Simulation summary

formula; space group; method; result
BiKFr2H2F4; I4/mmm; PET-MAD-S 1.6 (machine-learned potential); mean atomic volume 23 Å³ per atom
SrCd2F6; P-31m; optB88-vdW; formation enthalpy -2.9 eV/atom
ZnCa3O4; Pm-3m; rigid-ion Morse (force field); B0 125 GPa
CdSnPb2Se4; Pm; WC; calculated bandgap 0.9 eV